First-principles data

1. Bi3IrBr2 (Cmcm): PBE E_form -0.34 eV/atom
2. Sr2Bi2Ti2OF2 (I4/mmm): r2SCAN E_form -2.36 eV/atom
3. Sr2Mn2As2O (P-4m2): r2SCAN E_form -1.44 eV/atom
4. KTiCl3 (Pnma): r2SCAN E_form -2.00 eV/atom
5. TiVSb (P6_3/mmc): PBE E_form -0.11 eV/atom
6. perovskite KNiF3: PBE0 E_form -2.71 eV/atom
7. CoFeSe4 (P2/m), spin-restricted: r2SCAN E_form -0.27 eV/atom
8. MnF (R-3m): r2SCAN+U E_form -1.96 eV/atom